First-principles data

crystal & case & method & remark & switching barrier [meV per 5-atom cell] \\
\hline
single-layer α-In$_2$Se$_3$ & biaxial strain: +2%, polarization reversal: uniform, lattice: fixed & r2SCAN+rVV10 & not checked against measurements & 60.64 \\